| Compound | Case | Theory | Remark | net charge per unit area of the bottom WSi2 from Bader analysis [e/nm²] | net sheet charge density of the TaN (Bader partitioning) [e/nm²] | net Bader charge per unit area of the upper WSi2 [e/nm²] |
|---|---|---|---|---|---|---|
| C11b WSi2(110) / about 10 Å of melt-quenched TaN / C11b WSi2(110) junction | the lowest in energy of 3 small samples, listed from the bottom up, close-packed rows parallel | DFT-r2SCAN | a learned potential made the glass | -1.9 | 3.8 | -1.9 |